First-principles data

[r2SCAN+rVV10] In₇Te₁₀ (R32): bulk modulus B = 20 GPa
[a model fitted to full electron-phonon transport (PBEsol, on bands fitted to HSE06's, with spin-orbit coupling)] chalcopyrite-type CuPN₂: optimal orientation-averaged n-type S²σ from a model fitted to full e-ph matrix elements = 19 μW/(cm K²)
[r2SCAN meta-GGA] Co₇Zr₄Si₆ (Im3̄m): heat of formation = -0.7 eV/atom
[the Bethe-Salpeter equation (on r2SCAN's bands, from HSE06's gap)] PbBF₄Cl (Pmn2₁), gap: HSE06: first bright exciton energy (based on the HSE06 gap) = 4.84 eV
[r2SCAN+rVV10, with independent particles] BiRhCa (Pnma): imaginary part of the film's refractive index at 248 nm = 1.75, real part of the film's complex refractive index at 248 nm = 2.03
[r2SCAN, from the optical spectrum] Pd₂Y₃Si₃ (Cmcm): Drude plasma energy ħω_p = 2.58 eV
[phonons alone in PBEsol, at 300 K] Er3CSe2 (Immm): electron λ_mfp(300 K) = 5.2 nm
[r2SCANh] In2BP3O12 (P63/m): heat of formation = -2.3 eV/atom
[r2SCAN+rVV10] Ta₂Ca₄O₉ (P3̄c1): atomic volume = 13 Å³/atom
[r2SCAN meta-GGA] Zr2InN (P63/mmc): shear modulus of elasticity = 86 GPa, Young's modulus = 215 GPa
[r2SCAN meta-GGA] cuprokalininite (Cr₂CuS₄): largest atomic magnetic moment = 2.68 μ_B, μ0M = 0.50 T, magnitude of the spin polarization at the Fermi level = 61 %, energy change from FM to the most stable non-FM ordering = 42 meV per magnetic atom [experiment: saturation moment per atom 0.654 μB (normal spinel)]
[r2SCAN meta-GGA] Sr2YIrO6 (P21/c): largest atomic magnetic moment = 0.86 μ_B, μ0M = 0.17 T, magnitude of the spin polarization at the Fermi level = 100 %, energy change from FM to the most stable non-FM ordering = 12 meV per magnetic atom
[r2SCAN meta-GGA] layered perovskite RuSr₂O₄: mass density = 5.88 g/cm³, energy relative to competing phases = -11 meV per atom, E_coh per atom = 5.39 eV/atom, DOS at the Fermi level = 0.22 per eV per atom [experiment: density 5.911 g/cm³ (K2NiF4 type)]
[r2SCAN, from the optical spectrum] Cr₂AgTe₄ (Fd3̄m): Drude plasma energy ħω_p = 2.63 eV
[HSE06+D3] PdTeBr2 (P-1): calculated smallest direct gap = 1.75 eV, mass density = 6.23 g/cm³, energy relative to competing phases = 5 meV per atom
[r2SCAN+rVV10] SnY₂Te₄ (C2/m): r2SCAN phonon thermal conductivity in the a direction at 300 K from Boltzmann transport theory = 0.94 W/m·K, phonon thermal conductivity along b at 300 K from r²SCAN Boltzmann transport calculations = 1.45 W/m·K, c-axis phonon thermal conductivity κph at T = 300 K (Boltzmann transport equation, r²SCAN meta-GGA) = 1.01 W/m·K, thermal-conductivity-weighted median phonon mean free path at 300 K from r2SCAN BTE calculations = 16.5 nm, average lattice thermal conductivity κL at 300 K without isotope scattering (Boltzmann transport equation, r2SCAN) = 1.16 W/m·K, four-phonon contribution to the total scattering rate of heat-carrying phonons at 300 K (BTE, r2SCAN) = 8.6 %